DFT results

- HF/H3O⁺ attack on the Si-O bond of Si(C(CH3)3)(OH)2-OSiH3 in water (cluster model of a low-k dielectric or a silane monolayer), associative route in 1 M pre-associated etchant with 3 extra explicit solvent waters: ωB97M-V/SMD//B3LYP-D4 (remark: this method missed its lab check; in ωB97M-V/SMD it lies below a neighboring minimum, so is no barrier from that side) Gibbs energy of the third transition state relative to the separated reactants (H transfer, 25 °C) 52.8 kJ/mol, Gibbs energy of the fourth transition state relative to the separated reactants (Si-O breaks, 25 °C) 49.4 kJ/mol
- Si–O bond cleavage in Si(OSiH3)F2-OSiH3 (a cluster model of SiO2) by HF2⁻ in aqueous solution, 2 additional explicit H₂O, etchant at 1 mol L⁻¹, associative reaction path: ωB97M-V/C-PCM//B3LYP-D4 (remark: this method missed its lab check; in ωB97M-V/SMD it lies below a neighboring minimum, so is no barrier from that side) Gibbs energy of the third transition state relative to the separated reactants (H transfer, 25 °C) 20.6 kJ/mol